free pair of neutral neon and mercury atoms, classical trajectories on the repulsive branch of the lowest potential curve found, at the stated c.m. energy; scalar-relativistic PBE0 (remark: not checked against measurements); σm at 100 eV 3.71 Å²; σm at 300 eV 2.20 Å²; σm at 1000 eV 1.13 Å²; σm at 3000 eV 0.557 Å²
F loss from SiF3N(CH3)2* to give SiF2N(CH3)2* and F* on the Si-terminated (10-11) facet of hexagonal-phase MoSi2; optB88-vdW//rev-vdW-DF2 (remark: not checked against measurements); reaction energy E_rxn, non-interacting separate adsorbates -0.53 eV
clean Si0.5Ge0.5(100)-p(2×2) with buckled dimers, C atom (bonded to H, N and C; one of 2 alike) of intact adsorbed pyridine, θ = 0.82 nm⁻²; r²SCAN on r²SCAN+rVV10 geometries (remark: one random arrangement of the alloy; less sure, as electrons probably drifted into a level that the hole pulls down); atoms-in-molecules (AIM) charge on C with the core vacancy present and its charge counted -0.75 e; change in adsorbate Bader electron population from the ground state to the core-hole state (overestimates electron transfer) 0.54
Ru(C6H6)(chd) adsorbed on Ru(0001), chd: 1,3-cyclohexadiene; rev-vdW-DF2 (remark: this method missed its lab check); adsorption energy ΔE_ads (exothermic negative) -1.76 eV; formation energy relative to Ru(s), CH4(g) and H2(g) 12.00 eV
TaI4 on the Si-terminated (10-12) surface of TaSi2; detailed balance with unit sticking on optB88-vdW//rev-vdW-DF2 (remark: the same calculation in rev-vdW-DF2 missed its lab check on binding energies); log10 of the desorption rate constant in s⁻¹ at 200 °C -19.1; log10 of the desorption rate constant in s⁻¹ at 300 °C -12.6; log10 of the desorption rate constant in s⁻¹ at 400 °C -8.1
single F-for-Mo substitution in the uppermost atomic plane of Mo(100), fluorine relaxes away from the ideal site; rev-vdW-DF2 (remark: this method missed its lab check on pure metals; metastable, as the impurity lies lower away from the site); substitution energy of F for Mo (F referenced to gas-phase HF minus ½ H2, Mo to solid Mo) -0.49 eV; segregation energy E_seg with respect to the same type of site at a depth of 4.6 Å (negative if this site is favoured) -4.51 eV
polar orthorhombic (Pca21) HfO2 with Al on 6.25% of the cation sites, compensating vacancies on 1.56% of the O sites and uncompensated vacancies on 1.56% of the O sites, stress-free, one quasi-random Hf30Al2O62 cell, single domain, axis 1 the long one and 3 along the polarization as counted from fluorite; r²SCAN+rVV10 (remark: not checked against measurements); e33 -1.51 C/m2; e31 -1.87 C/m2; e32 -1.40 C/m2; e15 -0.45 C/m2; e24 0.72 C/m2
gas-phase dissociation NCl2Br⁻ (much stretched) → NCl2⁻ (as loosely held pieces) + Br; ωB97M-V//ωB97X-D3(BJ) (remark: not checked against measurements); reaction energy for dissociation at 0 K 1.36 eV